formula  space group  case  theory  remark  surface energy σ [J/m²]
Sc3Ru2Al  P4/mmm  (110) surface plane, slab thickness = 4.6 Å  SOGGA  doubtful: it includes the strain energy of another functional's geometry  1.9